bare Ru(0001), reaction C5H7N2* + H2O → IMe + OH* at a full inhibitor layer of 1,3-dimethylimidazol-2-ylidene (bound by IMe → C5H7N2* + ½ H2; 3.8 per nm²), 1.57 nm² cell, gas at 10 Pa by transition-state theory on r²SCAN+rVV10 (remark: this method missed its lab check on layers' densities and losses; may be too slow, as its settled product isn't used; with estimated vibrations) -> log10 of the attempt frequency for reaction from the adsorbed state in s⁻¹ at 250 °C 11.6, log10(k/s⁻¹) from the adsorbed state at 250 °C 0.6
amorphous HfO₂ with 6.7 OH/nm², reaction C7H18NO3Si* + H* → C7H19NO3Si at a full inhibitor layer of (3-aminopropyl)triethoxysilane (bound by APTES + H* → SiC7H18NO2* + C2H6O; 1.7 per nm²), slab cell with a surface area of 1.19 nm² by optB88-vdW//r²SCAN+rVV10 (remark: r2SCAN+rVV10 missed its lab check on layers' densities and losses; one patch of a glass that a learned potential made; the reference surface relaxed to a lower form) -> reaction barrier 1.26 eV, E_rxn, adsorbed final state 1.09 eV, reaction energy with products at infinite separation 4.11 eV, product desorption energy 3.02 eV
pristine (100) surface of TiN, reaction SiMe2(C2H4CF3)(NMe2) → SiMe2(C2H4CF3)* + NMe2* (SiMe2(C2H4CF3)(NMe2) = (dimethylamino)dimethyl(3,3,3-trifluoropropyl)silane), slab cell with a surface area of 1.16 nm² by r²SCAN+rVV10 -> Si–N separation at the saddle point for the bond that breaks 1.98 angstrom, lower bound on the imaginary frequency along the reaction coordinate at the transition state 98 cm^-1
amorphous SiO₂ with 4.1 OH/nm², dicarbonyl(cyclopentadienyl)cobalt adsorbed on a full inhibitor layer of acetic acid (bound by AcOH + OH* → C2H3O2* + H2O; 3.4 per nm²), less one molecule per cell,, at a gas pressure of 10 Pa, in a 1.45 nm² simulation cell by transition-state theory on r²SCAN+rVV10 (remark: not checked against measurements; one patch of a glass that a learned potential made; the slab has a lower form; with estimated vibrations) -> log10 of the equilibrium fractional coverage by the intact molecule at 250 °C, ignoring reactions -7.4
clean (100) facet of Cu, reaction [C6H6N]* + Hf(NMe2)4 → NMe2* + [C6H6N]Hf(NMe2)3 (Hf(NMe2)4 = tetrakis(dimethylamido)hafnium) at a full inhibitor layer of aniline (bound by aniline → C6H6N* + ½ H2; 3.9 per nm²), at a gas pressure of 10 Pa, in a 1.01 nm² simulation cell by transition-state theory on optB88-vdW//r²SCAN+rVV10 (remark: not checked against measurements; a surface atom is drawn up, over an unknown barrier; an inhibitor lifts off the surface, over an unknown barrier; an unconfirmed saddle; with estimated vibrations) -> log10(k/s⁻¹) from the adsorbed state at 250 °C -8.7